First-principles data

formula  space group  functional  width of the fully spin-polarized energy window below the VBM [eV]  opposite-spin CBM relative to the overall CBM [eV]
CuC₁₀O₂N₂H₈S₂  P-1  r²SCAN+rVV10  0.12  1.11
MgO₂₀Ti₁₁  Pm  r²SCAN+U  0.18  0.02
F₅NaORb₂V  I4mm  r²SCAN+U  2.36  0.79
RbMnTiCl6  C2/c  r²SCAN+U+rVV10  1.92  0.66
Cu2Ti3Nb(PO4)6  R3  r²SCAN+U  0.14  0.02
CrKO₇V₂  P2/c  r²SCAN+U  1.10  0.03
CsPuSe₃Zn  Cmcm  r²SCAN+rVV10  1.29  1.04
RbIn2NpI6  R3  r²SCAN+U  0.09  0.74
EuFrPS₄  P2₁/m  r²SCAN+rVV10  2.36  0.00
CuAlCr4Se8  F-43m  r2SCAN  0.00  0.17
nickel perchlorate  R-3  r²SCAN+rVV10  0.12  2.62
MnH10C8O12  P-1  r²SCAN+U+rVV10  0.35  0.00
Ga₃Mo₄S₂₄V₈  P1  r2SCAN  0.04  0.15
O₉TiV₃  Cc  r²SCAN+U  2.25  0.28
C₁₀H₁₂CoN₆O₆  C2/c  r²SCAN+rVV10  0.20  0.05
Ba₃MnMo₂O₉  C2  r²SCAN+U  0.48  0.75
KO₆PuSr₂  P2₁/c  r²SCAN+U  0.11  0.20
Tl₂Co(H₂P₂O₇)₂·2H₂O  P-1  r²SCAN+U  0.57  0.64
Br₆CdPuRb  P-31c  r²SCAN+U  1.03  1.14
Gd(SH)2Cl  P21/m  r²SCAN+rVV10  0.01  0.09
CrF₆Fr₂Rb  Fm-3m  r²SCAN+U  2.30  0.81
Ca₂CeMoO₆  P2₁/c  r²SCAN+U  1.93  0.17
AcRb₂Te₄U  P2/m  r²SCAN+rVV10  1.52  0.24
Li₃MnO₁₄P₄V  P1  r²SCAN+U  1.59  1.28